Q: What does HSE06 hybrid DFT give for a defect pair of N on the C site and As on the Si site in 4H-silicon carbide (P6₃mc) (minimum-energy configuration at every charge state) (remark: the pair may not be bound; not checked against measurements)?
A: The defect relaxation volume in charge state +2 at E_F = E_VBM is -0.3 Å3, the relaxation volume of the defect with charge +2, electron chemical potential at the CBM is 0.4 Å3, the strain derivative of the defect formation energy, dE_f/dε, for biaxial tension in the (001) plane, q = +2, E_F at the VBM is -66 meV/%, the strain derivative of the defect formation energy for uniaxial stress along [100] (tensile strain positive), charge state +2, E_F at the VBM, minimum over defect orientations is -27 meV/% and the max ∂E_form/∂ε for [100] uniaxial stress, tension positive, maximum taken over orientations, charge state q = +2, ε_F = VBM is -23 meV/%.